unsupported (011) nanosheet comprising 8 cationic layers of orthorhombic Pbcn-Hf0.5Zr0.5O2, 4.9 x 5.7 x 5.2 Å reference cell for hkl, interleaved Hf and Zr planes, top and bottom surfaces each with 2 H2O adsorbed per 38 Å² cell
functional: r2SCAN+rVV10
remark: not checked against measurements; it may have no barrier to the lower form; sensitive to the arrangement of H; only metastable
⟨d_bond⟩ in cation layer 7 from the higher-E_vac face: 2.087 Å
⟨d_bond⟩ in cation layer 8 from the higher-E_vac face: 2.056 Å